| Compound | Space group | System | Method | Result |
|---|---|---|---|---|
| SrSbP | P4/nmm | - | SevenNet-l3i5 (machine-learned potential) | G$_{H}$ 11.69 GPa; E$_{VRH}$ 32.42 GPa; elastic modulus C$_{11}$ 85.19 GPa; elastic modulus C$_{12}$ 49.41 GPa; elastic modulus C$_{13}$ 15.77 GPa; elastic modulus C$_{33}$ 97.44 GPa |
| Pt-Au-Ag compound Pt$_{2}$AuAg | C2/m | [100], [010] shear strain component = +3.38% | WC | average DOS within approximately ±0.2 eV of the Fermi level 0.480 states/eV per atom |